DFT results

## LiPbPuCl6 (space group P-31c)
r2SCAN+U results
nearest neighbours (Li–Cl): 2.59 Å
nearest neighbours (Pu–Cl): 2.73 Å
nearest neighbours (Pb–Cl): 2.91 Å